{"formula": "SiO2", "sg": "P6322", "case": "-3% uniaxial strain along [1-100], other dimensions held", "xc": "DFT-r2SCAN", "strain energy Es [meV per atom]": 3.052, "uniaxial normal stress (compression negative) [GPa]": -2.173}
{"formula": "CrSbO4", "sg": "Cmmm", "xc": "DFT-r2SCAN", "magnetic moment per atom [μB per atom]": 0.50}
{"formula": "monoclinic PtOF3", "sg": "C2/m", "case": "same cell size and shape as NiOF3", "xc": "r2SCAN+rVV10", "N(E) within ~0.2 eV of EF [states/eV per atom]": 1.165}
{"formula": "nickeline (nickel arsenide)", "sg": "P6_3/mmc", "case": "(10-10) plane strained biaxially by +1.5%", "xc": "DFT (LDA)", "minimum optical phonon frequency ω_min at the Γ point (imaginary modes negative) [1/cm]": 114.4}
{"formula": "V3B2", "sg": "P4/mbm", "case": "-1.6% biaxial strain in the (001) plane", "xc": "DFT-r2SCAN", "real part of the complex refractive index at 589 nm": 3.600, "real part of the complex refractive index at 193 nm": 1.946}
{"formula": "hexagonal CeNiSi", "sg": "P6_3/mmc", "xc": "DFT-HSE06", "computed minimum direct band gap [eV]": 0.535}
{"formula": "trigonal BaTeWO6", "sg": "P3", "xc": "DFT-r2SCAN", "volume per atom [Å^3/atom]": 16.3}
{"formula": "tetragonal TaRuCo2", "sg": "P4/mmm", "xc": "PET-OMAD-S (machine-learned potential)", "volume per atom [Å^3/atom]": 12.5}
{"formula": "trigonal Na2SrSe2", "sg": "P-3m1", "case": "+2% biaxial strain parallel to (11-20), zero out-of-plane strain", "xc": "DFT-r2SCAN", "CBM effective mass [mₑ]": 0.25}
{"formula": "orthorhombic MgLu3Rh3Zn2", "sg": "Amm2", "xc": "DFT-HSE06", "N(E) within ~0.2 eV of EF [states/eV per atom]": 0.378}
{"formula": "tetragonal Ag3Ni2F7", "sg": "I4/mmm", "case": "at 16 gigapascals", "xc": "DFT-HSE06", "computed VBM–CBM gap [eV]": 2.87}
{"formula": "hexagonal WV2S4Se2", "sg": "P-6m2", "xc": "mBEEF", "remark": "doubtful: it includes the strain energy of another functional's geometry", "E_f [eV per atom]": -0.76}